hydrated C2H6NO⁻ ion in solution, singlet; ligand, in any protonation state: ethanolamine; B3LYP-D4/C-PCM with 12 explicit outer waters; mean number of solute–H···OH₂ hydrogen bonds to the outer waters: 0.0; average number of solute–outer water hydrogen bonds with the solute as acceptor: 4.3
the gas-phase dissociative electron attachment e⁻ + RhCp(OH2) → RhCp⁻ + H2O; PBE0-D3(BJ)//ωB97X-D3(BJ) (remark: not checked against measurements); Eth (thermochemical, 0 K): -0.09 eV
clean Cu(111) single-crystal surface, ordered monolayer of the thiol C12H10S (R-SH → RS* + ½ H2, R = biphenyl-4-yl), 4.55 molecules per nm², 2 per cell; rev-vdW-DF2 (remark: without the metal adatoms that real thiolates bind); mean number of adsorbate–substrate bonds: 3 per molecule; mean bonding distance between sulfur in the molecule and copper in the surface: 2.34 angstrom
gaseous TaH2F2⁺, singlet, cation of: difluorodihydridotantalum; ωB97X-D3(BJ); zero-point energy: 0.509 eV; lowest harmonic vibrational wavenumber: 178 1/cm; maximum harmonic wavenumber ν̃_max: 2061 1/cm